{"formula": "CsSnClIBr", "sg": "Pmmm", "case": "2 + 2 superlattice", "xc": "SevenNet-l3i5 (machine-learned potential)", "cell volume per atom [Å^3/atom]": 41}